We ran DD-RSH-CAM on Rh incorporated on the Al sublattice in ordered In0.25Al0.75P (space group P-43m, cubic) (chemically ordered alloy) and found that its distance from the Rh atom to its nearest neighbour, P (charge -1) is 2.38 Å, its displacement of the Rh atom from the lattice site (charge -1) is 0.00 Å, its distance from the Rh atom to its nearest neighbour, P (charge -2) is 2.37 Å and its displacement of the Rh atom from the lattice site (charge -2) is 0.16 Å.